Calculated properties

Crystal, Case, Theory, Remark, Total reaction energy per atom removed [eV]
amorphous ZrF4, "reaction Zr* + 4 F* + 4 HBr(g) → Zr vacancy + ZrBr4(g) + 4 HF(g) at a top Zr atom (originally bonded to 6 F), 1.39 nm² cell", r2SCAN+rVV10, this method missed its lab check on which materials etch; one site of one small amorphous model, 3.67